r2SCAN predicts that Ho3CuGeS7 (space group No. 173) (for T = 300 K) has a median MFP of heat-carrying phonons of 37 nm, a thermal-conductivity-weighted median phonon group velocity of 2.3 km/s and a median relaxation time τ of the heat carriers of 14 ps.